r²SCAN gives a complex of Al incorporated on the Hf sublattice and Al incorporated on the Hf sublattice in m-hafnium oxide (M_tot = 0 μ_B at q = 0, M_tot = 1 μ_B at q = -1, metastable state at q = -1) (remark: one charge is never the lowest (negative U); from an extrapolated curve; such barriers missed their lab check, and real ones can be far lower) a classical barrier to electron trapping by the defect in charge state 0, from configuration-coordinate curves of 0.03 eV and an electron capture barrier from Marcus theory (initial charge state 0) of 0.01 eV.
HSE06 gives Sc incorporated on the Ti sublattice in anatase titanium dioxide (overall spin moment 1 μB when the defect charge is 0, 0 μB when it is -1) (remark: the same atoms are lower as another defect; such barriers missed their lab check, and real ones can be far lower) a classical barrier to electron trapping by the defect in charge state 0, from configuration-coordinate curves of 0.37 eV.
r²SCAN predicts that a complex of vanadium incorporated on the Si sublattice and Sc incorporated on the Si sublattice in 4H-silicon carbide (space group No. 186) (Si_k–Si_k site pair, M(q = +1) = 1 μ_B, M(q = 0) = 0 μ_B, with the q = 0 state metastable) (remark: one charge would lose its carrier to a band; such barriers missed their lab check, and real ones can be far lower) has a classical hole capture barrier at charge 0 from the configuration coordinate diagram of 0.17 eV.
DD-r2SCAN gives a complex of the Al vacancy and Mg incorporated on the Al sublattice in wurtzite aluminum nitride (M_tot = 2 μ_B at q = +2, M_tot = 1 μ_B at q = +1, metastable state at q = +1) (remark: the same atoms are lower as another defect; one charge is never the lowest (negative U); from an extrapolated curve; such barriers missed their lab check, and real ones can be far lower) a classical hole capture barrier at charge +1 from the configuration coordinate diagram of 0.10 eV.